Simulation summary

Crystal, System, Functional, Remark, Result
the aqueous cleavage of the Si-O bond of Si(OSiH3)2(OH)-OSiH3 (a cluster model of SiO2) by HCl, "3 further explicit waters, etchant at 1 mol/L, its parts already together, an alternative to the lowest path found, associative path", ωB97M-V/C-PCM//B3LYP-D4, this method missed its lab check, Gibbs energy barrier at 25 °C (largest rise from the reactants or any minimum reached first) 88.5 kJ/mol
clean C54-TiSi2(001) surface, "reaction Ru(cymene)(chd) → Ru(chd)* + cymene* (Ru(cymene)(chd) = (1,3-cyclohexadiene)(p-cymene)ruthenium), 1.57 nm² cell", optB88-vdW//r2SCAN+rVV10, not checked against measurements; other bonds change too; the slab has a lower form, "reaction energy (from the separated reactants to the adsorbed products, with the surface annealed) -3.55 eV"
a-Al2O3 slab with 7.2 surface OH per nm², "reaction O-[C4H11Si]* + MoCl5 → O-MoCl4* + [C4H11Si]Cl at a full inhibitor layer of butylsilane (bound by SiH3(nBu) + H* → SiC4H11* + H2; 2.7 per nm²), 1.11 nm² cell", r2SCAN+rVV10, not checked against measurements; an unconfirmed saddle; one patch of a glass that a learned potential made; the slab has a lower form, transition-state energy (relative to the separated reactants) -0.42 eV; activation barrier (from the adsorbed state) 0.63 eV
cleavage of the SnClBr–Cl bond in gas-phase SnCl2Br, -, ωB97M-V//ωB97X-D3(BJ), not checked against measurements, bond dissociation energy at 0 K 1.91 eV